AlZnAgTe3 (Cm) by TM (remark: doubtful: it includes the strain energy of another functional's geometry) → formation energy -0.25 eV/atom
MgRuO4 (P2/c) by PBEsol → formation energy -1.50 eV/atom
NdGeBi (Cmcm) by SevenNet-l3i5 (machine-learned potential) → formation energy -0.65 eV/atom
Al5P2AsSb2 (R3m) by HSE06 → formation energy -0.46 eV/atom
HfCuLiBr6 (R3) by r2SCAN → formation energy -1.47 eV/atom
SrZrPd2 (P4/mmm) by RPA@r2SCAN → formation energy -0.60 eV/atom
In4NP2As (Pmm2) by optB88-vdW (remark: doubtful: it includes the strain energy of another functional's geometry) → formation energy -0.09 eV/atom
PbTlTeI (R3m) by PET-OMAD-S (machine-learned potential) → formation energy -0.51 eV/atom
cesium dichlorobromide (R-3m) by LDA → formation energy -1.40 eV/atom
Zn4HfTi (F-43m) by MACE-MPA-0 (machine-learned potential) → formation energy -0.20 eV/atom
ZnSr4S5 (I4/mmm) by HSE06 → formation energy -1.89 eV/atom
CaBaS2 (R-3m) by r2SCAN-L → formation energy -2.33 eV/atom
HgVBr4 (C2/m) by rVV10 (remark: not the ground state) → formation energy -0.90 eV/atom
Zn4Hg3CdSe8 (P3m1) by PBEsol → formation energy -0.45 eV/atom
ZnCuNiZr (F-43m) by PBEsol → formation energy -0.31 eV/atom
Rh7Ta (Fm-3m) by SCAN → formation energy -0.30 eV/atom
Zn4MgSeTe4 (Imm2) by LDA (remark: doubtful: it includes the strain energy of another functional's geometry) → formation energy -0.53 eV/atom
Zr4Si4SeS3 (I4mm) by r2SCAN → formation energy -1.31 eV/atom
AlCsC2O6 (R-3) by r2SCAN → formation energy -2.10 eV/atom
Ca3Se2Te (P-3m1) by PBEsol+D3 → formation energy -1.92 eV/atom
Sr2BaO3 (P-3m1) by r2SCAN+D3(BJ) → formation energy -2.95 eV/atom
SnCdAuCuTe4 (I-4) by r2SCAN+rVV10 → formation energy -0.20 eV/atom
mitrofanovite Pt3Te4 by vdW-DF-C09 (remark: doubtful: it includes the strain energy of another functional's geometry) → formation energy -0.06 eV/atom
Lu8Si5C (I-4) by HSE06 → formation energy -0.65 eV/atom